Relaxed structures from a DFT study of an adlayer of atomic F on Al/Cu-terminated θ-CuAl2(101)

They can include metastable forms and reference structures, such as a clean host or a free molecule. Learned potentials proposed many of the starting structures, and made any amorphous part.

A slab (Al48Cu24F15), relaxed in rev-vdW-DF2 with the first 30 atoms held:
87
Lattice="12.0884 0 0 -3.0221 11.6434 0 0 0 22.5" pbc="T T F"
Al 3.979 2.763 6
Al 10.023 2.763 6
Al 0.957 6.644 6
Al 7.001 6.644 6
Al -2.065 10.525 6
Al 3.979 10.525 6
Cu 0 1.254 6.348
Cu 6.044 1.254 6.348
Cu 3.022 5.135 6.348
Cu 9.066 5.135 6.348
Cu 0 9.016 6.348
Cu 6.044 9.016 6.348
Al 0.957 3.626 6.696
Al 7.001 3.626 6.696
Al 3.979 7.507 6.696
Al 10.023 7.507 6.696
Al 0.957 11.388 6.696
Al 7.001 11.388 6.696
Al 2.065 1.235 7.896
Al 8.11 1.235 7.896
Al -0.957 5.116 7.896
Al 5.088 5.116 7.896
Al 2.065 8.997 7.896
Al 8.11 8.997 7.896
Cu 3.022 3.607 8.244
Cu 9.066 3.607 8.244
Cu 0 7.488 8.244
Cu 6.044 7.488 8.244
Cu 3.022 11.369 8.244
Cu 9.066 11.369 8.244
Al 11.072 2.075 8.475
Al 5.158 2.143 8.556
Al 2.08 6.006 8.591
Al 8.103 5.98 8.64
Al 4.979 9.821 8.569
Al -0.978 9.877 8.611
Al 1.015 3.637 9.632
Al 10.055 7.53 9.722
Al 4.035 7.443 9.795
Al 0.981 11.339 9.765
Al 7 11.307 9.789
Al 7.038 3.614 9.895
Cu 9.041 1.979 10.15
Cu 3.079 2.068 10.053
Cu 0.016 5.859 10.245
Cu 6.017 5.92 10.292
Al 7 8.418 10.277
Cu 2.847 9.729 10.254
Al 4.099 4.314 10.371
Al 9.971 4.375 10.445
Al 7.214 0.261 10.536
Al 1.051 0.701 10.531
Cu 9.154 10 10.468
Al 0.95 8.137 10.578
Cu 11.454 2.43 10.906
Cu 5.408 2.058 11.141
Cu 5.083 9.601 11.23
Al 1.988 5.537 11.735
Al 7.999 5.715 11.724
Cu 8.82 7.966 11.845
Cu 3.298 0.671 11.944
Cu 3.065 7.88 12.012
F -0.1 8.805 12.106
Al -1.447 6.333 12.178
Al -1.001 10.364 12.15
Al 9.943 1.366 12.306
Al 4.611 6.012 12.455
Al 2.145 10.713 12.501
Al 7.138 2.901 12.673
Al 6.491 8.223 12.808
Al 8.397 10.15 12.919
F 1.791 4.057 12.958
F 7.644 4.55 13.174
Al 2.038 2.289 13.28
F 10.567 0.06 13.374
F 8.606 1.998 13.36
F 4.699 4.608 13.43
Al 4.778 1.727 13.548
F 2.266 9.293 13.485
F -0.764 6.062 13.686
F -2.077 10.325 13.714
F 5.646 7.002 13.757
F 5.539 0.148 14.014
F 7.179 9.355 14.088
F 0.682 1.872 14.169
F 6.218 2.587 14.234
F 3.45 2.406 14.552

A slab (Al48Cu24F18), relaxed in rev-vdW-DF2 with the first 30 atoms held:
90
Lattice="12.0884 0 0 -3.0221 11.6434 0 0 0 22.5" pbc="T T F"
Al 3.979 2.763 6
Al 10.023 2.763 6
Al 0.957 6.644 6
Al 7.001 6.644 6
Al -2.065 10.525 6
Al 3.979 10.525 6
Cu 0 1.254 6.348
Cu 6.044 1.254 6.348
Cu 3.022 5.135 6.348
Cu 9.066 5.135 6.348
Cu 0 9.016 6.348
Cu 6.044 9.016 6.348
Al 0.957 3.626 6.696
Al 7.001 3.626 6.696
Al 3.979 7.507 6.696
Al 10.023 7.507 6.696
Al 0.957 11.388 6.696
Al 7.001 11.388 6.696
Al 2.065 1.235 7.896
Al 8.11 1.235 7.896
Al -0.957 5.116 7.896
Al 5.088 5.116 7.896
Al 2.065 8.997 7.896
Al 8.11 8.997 7.896
Cu 3.022 3.607 8.244
Cu 9.066 3.607 8.244
Cu 0 7.488 8.244
Cu 6.044 7.488 8.244
Cu 3.022 11.369 8.244
Cu 9.066 11.369 8.244
Al 11.137 2.119 8.486
Al 1.97 5.906 8.521
Al 4.938 9.807 8.473
Al 5.123 2.149 8.575
Al 8.067 5.989 8.632
Al -1.015 9.843 8.566
Al 7.012 11.356 9.466
Al 3.984 7.414 9.634
Al 10.005 7.45 9.745
Al 1 3.491 9.78
Al 7.041 3.621 9.8
Al 0.961 11.367 9.77
Cu 3.08 2.043 10.128
Cu 9.112 1.926 10.161
Cu -0.145 5.912 10.214
Cu 8.941 9.753 10.176
Cu 2.94 9.829 10.298
Al 1.223 0.276 10.45
Al 3.999 4.453 10.416
Cu 6.217 6.236 10.439
Al 1.03 8.209 10.415
Al 7.205 0.366 10.516
Al 10.217 4.129 10.508
Al 6.524 8.839 10.478
Al 2.023 5.899 11.399
Al 11.276 1.763 11.482
Cu 8.402 7.801 11.621
F -0.211 8.944 11.558
Cu 6.256 11.568 11.715
F 6.251 1.144 11.905
Cu 5.874 4.376 11.9
Cu 3.107 7.997 11.876
Cu 3.076 0.457 12.021
Cu 0.214 4.228 11.983
F 9.205 4.441 12.028
Al 4.724 2.249 12.106
Al 4.658 9.723 12.517
Al -1.685 6.84 12.599
Al 1.942 10.67 12.55
Al 7.834 3.643 12.984
Al 7.17 6.341 12.995
Al -0.761 9.941 13.017
Al 4.277 6.215 13.068
F -0.141 1.511 13.166
F 1.529 3.391 13.383
F 7.383 11.117 13.353
F -0.967 5.543 13.454
Al 7.837 9.443 13.531
F -2.446 10.158 13.524
Al 1.65 1.666 13.569
F -1.046 8.168 13.631
F 3.441 10.685 13.586
F 8.497 2.296 13.705
F 5.866 9.273 13.737
F 0.922 9.739 13.776
F 5.775 6.711 14.047
F 7.969 5.113 14.105
F 3.535 5.262 14.227
F 8.066 8.549 14.931
F 1.786 1.138 15.141

A slab (Al48Cu24F18), relaxed in rev-vdW-DF2 with the first 30 atoms held:
90
Lattice="12.0884 0 0 -3.0221 11.6434 0 0 0 22.5" pbc="T T F"
Al 3.979 2.763 6
Al 10.023 2.763 6
Al 0.957 6.644 6
Al 7.001 6.644 6
Al -2.065 10.525 6
Al 3.979 10.525 6
Cu 0 1.254 6.348
Cu 6.044 1.254 6.348
Cu 3.022 5.135 6.348
Cu 9.066 5.135 6.348
Cu 0 9.016 6.348
Cu 6.044 9.016 6.348
Al 0.957 3.626 6.696
Al 7.001 3.626 6.696
Al 3.979 7.507 6.696
Al 10.023 7.507 6.696
Al 0.957 11.388 6.696
Al 7.001 11.388 6.696
Al 2.065 1.235 7.896
Al 8.11 1.235 7.896
Al -0.957 5.116 7.896
Al 5.088 5.116 7.896
Al 2.065 8.997 7.896
Al 8.11 8.997 7.896
Cu 3.022 3.607 8.244
Cu 9.066 3.607 8.244
Cu 0 7.488 8.244
Cu 6.044 7.488 8.244
Cu 3.022 11.369 8.244
Cu 9.066 11.369 8.244
Al 11.137 2.112 8.487
Al 1.961 5.899 8.53
Al 4.948 9.821 8.475
Al 5.117 2.15 8.582
Al -1.009 9.86 8.555
Al 8.046 5.983 8.661
Al 7.02 11.349 9.493
Al 3.973 7.41 9.603
Al 10.024 7.461 9.659
Al 0.991 3.5 9.774
Al 7.05 3.608 9.79
Al 0.958 11.376 9.769
Cu 3.057 2.036 10.138
Cu 9.113 1.934 10.151
Cu -0.148 5.925 10.241
Cu 8.938 9.734 10.211
Cu 2.952 9.848 10.284
Al 3.984 4.448 10.42
Al 1.078 8.188 10.393
Al 1.199 0.257 10.461
Al 7.184 0.403 10.524
Al 10.217 4.124 10.499
Cu 6.176 6.215 10.46
Al 6.517 8.8 10.45
Al 2.033 5.901 11.441
Al 11.286 1.786 11.484
Cu 8.396 7.65 11.492
F -0.175 8.961 11.481
Cu 9.255 0.016 11.736
Cu 3.153 8.01 11.843
F 6.222 1.147 11.929
Cu 5.879 4.313 11.878
Cu 3.046 0.428 12.032
Cu 0.214 4.227 11.985
F 9.204 4.473 12.019
Al 4.678 2.22 12.125
Al -1.556 6.73 12.41
Al 4.677 9.767 12.471
Al 1.934 10.636 12.542
Al 4.444 6.229 12.903
Al 7.842 3.733 13.01
Al -0.787 9.891 12.961
F -0.129 1.547 13.175
Al 7.895 9.459 13.222
F 7.46 11.134 13.315
F 1.549 3.416 13.392
Al 7.503 6.684 13.44
F -0.976 5.494 13.46
F -1.029 8.088 13.485
Al 1.662 1.69 13.576
F 3.432 10.652 13.587
F 8.52 2.396 13.744
F 5.938 9.297 13.66
F 0.893 9.698 13.747
F -2.458 10.022 13.661
F 3.621 5.284 14.031
F 5.837 6.68 14.048
F 8.05 5.165 14.217
F 7.971 8.127 14.512
F 1.784 1.171 15.155

A slab (Al48Cu24F18), relaxed in rev-vdW-DF2 with the first 30 atoms held:
90
Lattice="12.0884 0 0 -3.0221 11.6434 0 0 0 22.5" pbc="T T F"
Al 3.979 2.763 6
Al 10.023 2.763 6
Al 0.957 6.644 6
Al 7.001 6.644 6
Al -2.065 10.525 6
Al 3.979 10.525 6
Cu 0 1.254 6.348
Cu 6.044 1.254 6.348
Cu 3.022 5.135 6.348
Cu 9.066 5.135 6.348
Cu 0 9.016 6.348
Cu 6.044 9.016 6.348
Al 0.957 3.626 6.696
Al 7.001 3.626 6.696
Al 3.979 7.507 6.696
Al 10.023 7.507 6.696
Al 0.957 11.388 6.696
Al 7.001 11.388 6.696
Al 2.065 1.235 7.896
Al 8.11 1.235 7.896
Al -0.957 5.116 7.896
Al 5.088 5.116 7.896
Al 2.065 8.997 7.896
Al 8.11 8.997 7.896
Cu 3.022 3.607 8.244
Cu 9.066 3.607 8.244
Cu 0 7.488 8.244
Cu 6.044 7.488 8.244
Cu 3.022 11.369 8.244
Cu 9.066 11.369 8.244
Al 11.18 2.118 8.514
Al 5.012 9.842 8.543
Al 5.018 2.122 8.616
Al 1.959 5.921 8.585
Al 8.044 5.979 8.561
Al -0.999 9.857 8.55
Al 7.019 3.568 9.641
Al 3.988 7.499 9.619
Al 7.031 11.287 9.621
Al 9.936 7.458 9.729
Al 0.947 11.412 9.672
Al 1.023 3.564 9.863
Cu 9.106 1.972 10.069
Cu 9.082 9.799 10.233
Cu -0.186 5.997 10.308
Cu 6.035 6 10.269
Cu 2.942 9.842 10.311
Al 1.206 0.38 10.42
Al 9.921 4.359 10.382
Al 3.764 4.683 10.369
Al 6.773 8.489 10.423
Al 7.212 0.37 10.485
Cu 3.132 2.22 10.491
Al 1.026 8.221 10.471
Al 11.285 1.878 11.369
F -0.084 9.111 11.631
Cu 5.72 4.106 11.685
F 8.869 4.749 11.824
Al 1.849 5.901 11.786
Cu 9.295 0.302 11.857
F 6.332 1.136 11.883
Cu -0.294 4.196 11.893
Cu 3.114 7.993 11.89
Cu 8.719 7.98 11.863
Cu 3.27 0.315 11.997
Al 4.769 9.818 12.295
Al 7.495 5.991 12.489
Al -1.537 6.555 12.568
Al -1.588 9.37 12.622
Al 4.846 2.019 12.745
Al 2.094 2.876 12.704
Al 4.57 6.356 12.847
Al 2.017 10.515 12.814
Al 7.588 9.692 12.975
F 1.724 4.612 13.183
F 0.77 2.097 13.434
F 8.578 2.224 13.395
Al 7.207 3.204 13.363
F -1.143 10.812 13.405
F 7.694 11.35 13.43
F 6.193 6.785 13.541
F 3.682 10.699 13.533
F -1.213 5.247 13.63
F -0.973 7.943 13.622
F 5.953 9.431 13.711
F 3.454 2.634 13.843
F 1.465 9.312 13.855
F 7.707 4.796 14.002
F 4.138 5.324 14.106
F 6.01 2.155 14.229

A slab (Al48Cu24F18), relaxed in rev-vdW-DF2 with the first 30 atoms held:
90
Lattice="12.0884 0 0 -3.0221 11.6434 0 0 0 22.5" pbc="T T F"
Al 3.979 2.763 6
Al 10.023 2.763 6
Al 0.957 6.644 6
Al 7.001 6.644 6
Al -2.065 10.525 6
Al 3.979 10.525 6
Cu 0 1.254 6.348
Cu 6.044 1.254 6.348
Cu 3.022 5.135 6.348
Cu 9.066 5.135 6.348
Cu 0 9.016 6.348
Cu 6.044 9.016 6.348
Al 0.957 3.626 6.696
Al 7.001 3.626 6.696
Al 3.979 7.507 6.696
Al 10.023 7.507 6.696
Al 0.957 11.388 6.696
Al 7.001 11.388 6.696
Al 2.065 1.235 7.896
Al 8.11 1.235 7.896
Al -0.957 5.116 7.896
Al 5.088 5.116 7.896
Al 2.065 8.997 7.896
Al 8.11 8.997 7.896
Cu 3.022 3.607 8.244
Cu 9.066 3.607 8.244
Cu 0 7.488 8.244
Cu 6.044 7.488 8.244
Cu 3.022 11.369 8.244
Cu 9.066 11.369 8.244
Al 11.211 2.102 8.541
Al 1.941 5.973 8.525
Al -1.007 9.857 8.541
Al 5.05 2.139 8.63
Al 8.001 5.956 8.561
Al 5.052 9.846 8.557
Al 4.005 7.528 9.635
Al 0.954 11.392 9.615
Al 7.129 3.55 9.658
Al 9.912 7.484 9.684
Al 7.044 11.253 9.701
Al 1.025 3.545 9.868
Cu 9.205 1.978 10.074
Cu 9.052 9.799 10.247
Al 9.963 4.392 10.33
Al 3.526 4.868 10.349
Cu 5.906 5.847 10.329
Cu -0.199 6.096 10.311
Cu 2.955 9.841 10.319
Al 7.331 0.28 10.427
Al 1.187 0.404 10.402
Al 6.929 8.185 10.427
Cu 3.158 2.231 10.522
Al 1.011 8.287 10.494
Cu 5.294 3.44 11.076
Al 11.409 1.908 11.579
F 8.817 4.8 11.68
F -0.097 9.121 11.716
Cu -0.268 4.305 11.8
Cu 3.208 0.137 11.904
Cu 9.376 0.383 11.908
F 6.585 1.056 11.907
Cu 3.107 8.01 11.916
Cu 8.862 7.985 11.908
Al 1.763 5.974 11.961
Al 4.852 9.77 12.253
Al 7.501 6.032 12.37
Al 1.881 3.023 12.635
Al -1.499 6.493 12.65
Al 7.076 2.865 12.748
Al 4.662 6.365 12.654
Al 7.704 9.839 12.739
Al 4.493 1.872 12.835
Al 2.109 10.56 12.822
Al -1.489 9.255 12.865
F 8.534 2.124 13.234
F 0.514 2.072 13.253
F 1.657 4.681 13.385
F 7.296 4.519 13.458
F 6.222 6.759 13.506
F 3.791 10.644 13.526
F 7.862 11.383 13.484
F 4.312 5.018 13.624
F 6.126 9.431 13.572
F -1.124 10.751 13.564
F 10.738 5.139 13.682
F -0.819 7.812 13.765
F 3.117 2.514 13.858
F 1.488 9.424 13.902
F 5.852 2.25 13.984

A slab (Al48Cu24F21), relaxed in rev-vdW-DF2 with the first 30 atoms held:
93
Lattice="12.0884 0 0 -3.0221 11.6434 0 0 0 22.5" pbc="T T F"
Al 3.979 2.763 6
Al 10.023 2.763 6
Al 0.957 6.644 6
Al 7.001 6.644 6
Al -2.065 10.525 6
Al 3.979 10.525 6
Cu 0 1.254 6.348
Cu 6.044 1.254 6.348
Cu 3.022 5.135 6.348
Cu 9.066 5.135 6.348
Cu 0 9.016 6.348
Cu 6.044 9.016 6.348
Al 0.957 3.626 6.696
Al 7.001 3.626 6.696
Al 3.979 7.507 6.696
Al 10.023 7.507 6.696
Al 0.957 11.388 6.696
Al 7.001 11.388 6.696
Al 2.065 1.235 7.896
Al 8.11 1.235 7.896
Al -0.957 5.116 7.896
Al 5.088 5.116 7.896
Al 2.065 8.997 7.896
Al 8.11 8.997 7.896
Cu 3.022 3.607 8.244
Cu 9.066 3.607 8.244
Cu 0 7.488 8.244
Cu 6.044 7.488 8.244
Cu 3.022 11.369 8.244
Cu 9.066 11.369 8.244
Al 10.985 2.074 8.377
Al 2.099 6.066 8.54
Al -1.041 9.783 8.509
Al 5 9.813 8.49
Al 5.068 2.167 8.607
Al 8.017 5.894 8.599
Al 0.969 3.708 9.527
Al 9.968 7.46 9.571
Al 0.991 11.388 9.558
Al 6.967 11.277 9.679
Al 7.133 3.498 9.787
Al 4.052 7.492 9.853
Cu 2.944 9.833 10.14
Cu -1.334 11.54 10.187
Cu 9.181 1.931 10.349
Al 10.337 4.17 10.348
Cu 6.019 5.874 10.316
Cu -0.157 6.117 10.328
Al 6.905 8.265 10.342
Cu 9.02 9.781 10.363
Al 7.186 0.429 10.484
Cu 2.977 1.967 10.477
Al 3.735 4.397 10.457
Al -0.065 1.492 10.639
Al 0.922 8.504 10.562
Cu 5.277 9.943 11.003
Al 2.007 6.163 11.41
F 5.964 1.067 11.633
Cu 8.77 7.713 11.679
Cu 5.787 4.06 11.755
Cu 0.355 4.297 11.81
F 9.372 4.566 11.85
F -0.062 9.392 11.843
Cu 3.049 8.258 12.032
Al 4.413 1.509 12.534
Al 8.339 3.105 12.631
Al 7.356 6.06 12.564
Al -1.405 6.658 12.631
Al -1.767 9.613 12.569
Al 7.366 9.835 12.569
Al 10.796 1.462 12.849
Al 4.385 6.32 12.761
Al 1.565 1.46 12.928
F -1.232 11.227 13.144
F 1.287 3.194 13.157
Al 4.702 9.361 13.235
F 1.635 11.465 13.227
F 7.02 11.563 13.222
F 5.205 2.863 13.268
F 7.662 1.803 13.465
F 9.939 2.787 13.6
F 7.762 4.58 13.602
F -1.177 8.211 13.618
F -0.872 5.473 13.709
F 6.009 6.588 13.66
Al 2.104 9.798 13.662
F 8.828 9.835 13.664
F 3.082 1.584 13.835
F 3.682 5.339 13.931
F 0.065 1.223 14.01
F 6.304 9.267 14.026
F 3.75 10.317 14.426
F 1.051 9.415 14.884

A slab (Al48Cu24F21), relaxed in rev-vdW-DF2 with the first 30 atoms held:
93
Lattice="12.0884 0 0 -3.0221 11.6434 0 0 0 22.5" pbc="T T F"
Al 3.979 2.763 6
Al 10.023 2.763 6
Al 0.957 6.644 6
Al 7.001 6.644 6
Al -2.065 10.525 6
Al 3.979 10.525 6
Cu 0 1.254 6.348
Cu 6.044 1.254 6.348
Cu 3.022 5.135 6.348
Cu 9.066 5.135 6.348
Cu 0 9.016 6.348
Cu 6.044 9.016 6.348
Al 0.957 3.626 6.696
Al 7.001 3.626 6.696
Al 3.979 7.507 6.696
Al 10.023 7.507 6.696
Al 0.957 11.388 6.696
Al 7.001 11.388 6.696
Al 2.065 1.235 7.896
Al 8.11 1.235 7.896
Al -0.957 5.116 7.896
Al 5.088 5.116 7.896
Al 2.065 8.997 7.896
Al 8.11 8.997 7.896
Cu 3.022 3.607 8.244
Cu 9.066 3.607 8.244
Cu 0 7.488 8.244
Cu 6.044 7.488 8.244
Cu 3.022 11.369 8.244
Cu 9.066 11.369 8.244
Al 11.082 2.115 8.402
Al 4.924 9.816 8.431
Al 1.962 5.971 8.45
Al -1.089 9.827 8.531
Al 5.161 2.167 8.61
Al 8.021 5.883 8.561
Al 6.97 11.364 9.413
Al 9.96 7.437 9.611
Al 0.961 3.55 9.733
Al 4.04 7.6 9.651
Al 0.988 11.403 9.701
Al 7.295 3.442 9.846
Cu 1.617 0.136 10.133
Cu 5.882 5.848 10.084
Cu 8.804 9.67 10.198
Cu 3.164 2.154 10.288
Cu -0.142 5.939 10.289
Cu 9.156 1.836 10.423
Al 3.414 4.904 10.419
Cu 2.701 9.669 10.434
Al 6.459 8.778 10.518
Al 10.373 3.98 10.591
Al 0.309 8.737 10.591
Al 4.373 11.557 10.586
Cu -0.428 1.664 10.715
Cu 2.059 7.006 10.762
Cu 5.217 3.456 10.938
Cu 7.989 6.888 10.932
Cu 6.653 10.971 11.755
F 6.604 0.892 11.997
Al -2.918 11.274 12.012
Al 10.16 6.489 12.201
F -0.549 9.024 12.191
F 9.805 4.694 12.332
Al 6.533 5.456 12.303
Al 4.021 1.8 12.526
Al 0.852 2.418 12.54
Al 6.895 2.605 12.604
Al 1.015 5.834 12.551
Al 3.654 6.743 12.571
Al 2.109 10.22 12.699
Al 10.042 1.505 12.896
Al 4.971 9.813 12.938
F 4.173 0.055 13.081
F 1.124 4.127 13.097
F 5.066 5.864 13.338
F 2.422 2.003 13.441
F -0.477 6.228 13.427
F 9.718 7.777 13.445
F 4.301 8.198 13.381
F 8.404 2.103 13.523
F 7.132 4.245 13.489
F 11.389 2.527 13.643
Al -1.844 9.52 13.573
F 5.402 2.23 13.703
F 1.616 8.933 13.654
F 3.576 10.637 13.74
F 2.376 6.227 13.765
Al 7.435 10.61 14.01
F 5.957 9.744 14.544
F 10.175 0.577 14.672
F 8.632 9.651 14.819
F -0.777 9.819 14.81

A slab (Al48Cu24F21), relaxed in rev-vdW-DF2 with the first 30 atoms held:
93
Lattice="12.0884 0 0 -3.0221 11.6434 0 0 0 22.5" pbc="T T F"
Al 3.979 2.763 6
Al 10.023 2.763 6
Al 0.957 6.644 6
Al 7.001 6.644 6
Al -2.065 10.525 6
Al 3.979 10.525 6
Cu 0 1.254 6.348
Cu 6.044 1.254 6.348
Cu 3.022 5.135 6.348
Cu 9.066 5.135 6.348
Cu 0 9.016 6.348
Cu 6.044 9.016 6.348
Al 0.957 3.626 6.696
Al 7.001 3.626 6.696
Al 3.979 7.507 6.696
Al 10.023 7.507 6.696
Al 0.957 11.388 6.696
Al 7.001 11.388 6.696
Al 2.065 1.235 7.896
Al 8.11 1.235 7.896
Al -0.957 5.116 7.896
Al 5.088 5.116 7.896
Al 2.065 8.997 7.896
Al 8.11 8.997 7.896
Cu 3.022 3.607 8.244
Cu 9.066 3.607 8.244
Cu 0 7.488 8.244
Cu 6.044 7.488 8.244
Cu 3.022 11.369 8.244
Cu 9.066 11.369 8.244
Al 11.037 2.095 8.413
Al 2.012 6.021 8.534
Al 7.987 5.97 8.538
Al 5.001 9.811 8.507
Al 5.031 2.141 8.589
Al -0.972 9.909 8.617
Al 1.067 3.684 9.615
Al 10.04 7.558 9.569
Al 1.026 11.428 9.567
Al 6.95 11.36 9.624
Al 6.981 3.566 9.662
Al 3.947 7.48 9.775
Cu 2.907 9.832 10.135
Cu 8.995 2.02 10.336
Al 9.757 4.969 10.304
Al 6.805 8.429 10.331
Al 0.344 0.931 10.352
Cu 2.965 1.999 10.359
Al 3.58 4.606 10.414
Cu 5.982 5.971 10.394
Cu 9.103 9.867 10.434
Al 7.012 0.535 10.479
Cu -0.039 5.854 10.54
Al 0.985 8.183 10.596
Cu 11.2 3.037 10.713
Cu -0.866 11.236 10.948
Cu 5.286 10.166 11.002
Cu 8.675 7.672 11.588
Cu 5.616 3.986 11.656
F 5.933 0.986 11.854
F 8.947 4.759 11.924
F -0.132 8.861 11.911
Cu 3.022 8.311 11.973
Al 1.33 2.396 12.409
Al 7.968 3.26 12.372
Al 1.887 5.734 12.351
Al 4.18 1.429 12.49
Al 4.514 6.512 12.461
Al 10.467 1.72 12.563
Al 7.37 9.932 12.584
Al 7.266 6.11 12.717
Al -1.813 9.328 12.726
Al -0.84 6.33 12.93
F 1.421 4.056 13.032
F 10.275 0.052 13.148
Al 4.632 9.475 13.168
F 4.96 2.775 13.282
F -1.058 10.754 13.27
F 1.425 11.544 13.437
F 2.605 1.745 13.476
F -0.104 1.99 13.539
F 3.356 5.635 13.545
F 9.098 2.422 13.558
Al 2.004 9.841 13.624
F 7.439 4.524 13.676
F 0.817 6.444 13.654
F -1.427 7.855 13.729
F 8.751 9.692 13.728
F 5.844 6.604 13.759
F 10.572 5.117 13.869
F 6.22 9.444 14.005
F 3.652 10.419 14.36
F 1.073 9.246 14.862

A slab (Al48Cu24F21), relaxed in rev-vdW-DF2 with the first 30 atoms held:
93
Lattice="12.0884 0 0 -3.0221 11.6434 0 0 0 22.5" pbc="T T F"
Al 3.979 2.763 6
Al 10.023 2.763 6
Al 0.957 6.644 6
Al 7.001 6.644 6
Al -2.065 10.525 6
Al 3.979 10.525 6
Cu 0 1.254 6.348
Cu 6.044 1.254 6.348
Cu 3.022 5.135 6.348
Cu 9.066 5.135 6.348
Cu 0 9.016 6.348
Cu 6.044 9.016 6.348
Al 0.957 3.626 6.696
Al 7.001 3.626 6.696
Al 3.979 7.507 6.696
Al 10.023 7.507 6.696
Al 0.957 11.388 6.696
Al 7.001 11.388 6.696
Al 2.065 1.235 7.896
Al 8.11 1.235 7.896
Al -0.957 5.116 7.896
Al 5.088 5.116 7.896
Al 2.065 8.997 7.896
Al 8.11 8.997 7.896
Cu 3.022 3.607 8.244
Cu 9.066 3.607 8.244
Cu 0 7.488 8.244
Cu 6.044 7.488 8.244
Cu 3.022 11.369 8.244
Cu 9.066 11.369 8.244
Al 11.073 2.091 8.376
Al 1.973 5.995 8.434
Al 4.945 9.83 8.43
Al -1.09 9.824 8.499
Al 5.164 2.177 8.616
Al 8.013 5.895 8.595
Al 6.972 11.298 9.445
Al 9.974 7.398 9.558
Al 4.029 7.611 9.634
Al 0.981 3.637 9.666
Al 1 11.398 9.701
Al 7.26 3.477 9.827
Cu 1.643 0.107 10.101
Cu 5.905 5.891 10.124
Cu 9.147 1.832 10.284
Cu 3.162 2.163 10.28
Cu -0.152 5.925 10.305
Cu 8.756 9.573 10.309
Al 3.42 4.92 10.396
Al 10.401 3.95 10.496
Cu 2.68 9.654 10.527
Cu -0.285 1.803 10.642
Al 0.285 8.731 10.557
Al 6.364 8.782 10.578
Al 4.294 11.618 10.551
Cu 2.039 7.028 10.742
Cu 5.215 3.486 10.97
Cu 8.098 7.025 11.02
Cu 6.524 11.047 11.824
Al 9.004 11.407 11.825
F 6.573 0.932 12.008
F -0.789 8.861 12.057
Al 10.312 6.227 12.235
Al 6.672 5.534 12.326
F 9.817 4.521 12.418
Al 3.976 1.843 12.535
Al 1.12 5.791 12.537
Al 3.76 6.695 12.483
Al 9.982 1.676 12.576
Al 0.808 2.437 12.579
Al 6.854 2.631 12.649
Al 9.45 8.934 12.592
Al 1.874 10.201 12.732
Al 4.712 9.846 12.851
F 4.056 0.108 13.072
F 1.141 4.09 13.141
F 5.203 5.978 13.344
F 4.113 8.214 13.343
F -2.19 10.628 13.288
F 2.344 1.952 13.451
F 8.42 2.113 13.498
F 7.148 4.262 13.517
F -0.347 6.072 13.477
F 9.829 7.444 13.53
F 5.36 2.25 13.734
F 11.334 2.363 13.666
F 2.493 6.165 13.712
F 3.332 10.63 13.735
F 1.186 9.074 13.764
F 8.085 9.088 13.913
Al 7.145 10.586 14.101
F 5.605 9.826 14.537
F 7.685 11.509 15.373

A slab (Al48Cu24F21), relaxed in rev-vdW-DF2 with the first 30 atoms held:
93
Lattice="12.0884 0 0 -3.0221 11.6434 0 0 0 22.5" pbc="T T F"
Al 3.979 2.763 6
Al 10.023 2.763 6
Al 0.957 6.644 6
Al 7.001 6.644 6
Al -2.065 10.525 6
Al 3.979 10.525 6
Cu 0 1.254 6.348
Cu 6.044 1.254 6.348
Cu 3.022 5.135 6.348
Cu 9.066 5.135 6.348
Cu 0 9.016 6.348
Cu 6.044 9.016 6.348
Al 0.957 3.626 6.696
Al 7.001 3.626 6.696
Al 3.979 7.507 6.696
Al 10.023 7.507 6.696
Al 0.957 11.388 6.696
Al 7.001 11.388 6.696
Al 2.065 1.235 7.896
Al 8.11 1.235 7.896
Al -0.957 5.116 7.896
Al 5.088 5.116 7.896
Al 2.065 8.997 7.896
Al 8.11 8.997 7.896
Cu 3.022 3.607 8.244
Cu 9.066 3.607 8.244
Cu 0 7.488 8.244
Cu 6.044 7.488 8.244
Cu 3.022 11.369 8.244
Cu 9.066 11.369 8.244
Al 10.898 1.96 8.502
Al 2.048 6.043 8.491
Al 5.062 2.148 8.584
Al 8.034 5.981 8.596
Al 5.09 9.845 8.562
Al -1.058 9.899 8.572
Al 0.835 3.609 9.368
Al 7.005 3.621 9.635
Al 10.018 7.468 9.649
Al 1.023 11.348 9.578
Al 4.143 7.547 9.716
Al 7.042 11.269 9.877
Cu 5.936 5.848 10.248
Al 7.098 0.153 10.339
Al 0.638 1.03 10.321
Cu 3.057 2.065 10.26
Cu 8.932 2.116 10.263
Al 6.885 8.283 10.447
Al 0.555 8.668 10.424
Al 10.319 4.223 10.489
Cu -0.065 5.985 10.485
Cu 2.873 9.578 10.459
Al 3.049 4.635 10.625
Cu 9.255 10.047 10.601
Cu 2.187 6.924 10.907
Cu 5.188 3.691 11.322
Cu -0.573 11.543 11.324
F 8.984 4.914 11.513
F 6.009 0.883 11.603
Cu 0.642 3.519 11.761
Cu 8.887 7.921 11.777
Cu 8.876 0.406 11.872
Al 10.906 1.947 11.984
F -0.144 8.98 12.074
Al 5.068 9.603 12.17
Al 7.238 2.769 12.35
Al 4.322 1.621 12.364
Al 5.028 6.268 12.47
Al 7.884 10.52 12.65
Al 2.297 10.13 12.842
Al 8.207 5.863 12.893
Al -1.116 6.722 12.87
Al 1.877 5.374 13.023
F 4.74 7.975 12.972
Al -1.67 9.524 13.052
F 10.909 0.612 13.327
F 4.677 0.093 13.376
F 7.799 4.138 13.423
F -0.854 10.995 13.408
F 7.752 1.54 13.455
F 6.463 9.801 13.461
F 3.956 10.324 13.479
F 3.624 5.831 13.558
F 6.479 6.175 13.589
F 3.144 2.097 13.716
F 0.457 6.26 13.719
F 9.834 5.662 13.841
Al 1.462 2.734 13.879
F 1.684 9.008 13.917
F 8.957 10.008 14.027
F -1.212 8.134 14.092
F 1.933 4.335 14.57
F 0.734 1.84 15.069
